First-principles data

Crystal  Space group  System  Theory  Computed band-gap energy [eV]  measured
Ga2BN2P  Imm2  +1% uniaxial strain along [001]  hybrid DFT (HSE06)  2.13  -
HgBe5S3Se3  P3m1  -  hybrid DFT (HSE06)  2.30  -
AgPbSeF  P4/nmm  -1.5% biaxial strain in the (001) plane, other dimensions held  DFT (PBEsol)  1.17  -
Ga3AlPAs3  Amm2  -  PBEsol+D3(BJ)  1.02  -
ZrTaPt  P4/nmm  -  MS2  0.00  -
2H delafossite AgAlO2  -  +1.12% shear strain between [11-20] and [0001]  DSH  3.34  unstrained AgAlO2 (β, cristobalite type): band gap = 2.95 eV
Sr2InO3F  P4/nmm  on the lattice of Ba2InO3F  r2SCAN+rVV10  2.21  -
Cs2PbBr6  Fm-3m  -  DFT (PBEsol)  0.20  -
Cd2Mg2S3Se  Pmm2  at 3 GPa  sX-LDA  2.50  -
TiInSeS  R3m  -  BEEF-vdW  0.00  -
Cu2In  Cmcm  -  hybrid DFT (HSE06)  0.00  -
Ir4S3OCl4  P3m1  -  hybrid DFT (HSE06)  2.41  -
NaBa2TlI6  R3  -  HISS  4.78  -
Al2PSb  R3m  -  revM06  2.33  -
TlInCl2F4  C2/m  -  hybrid DFT (HSE06)  2.53  -
SnGeSi  P-3m1  +4.5% biaxial strain in the (0001) plane, other dimensions held  HSEsol  0.00  -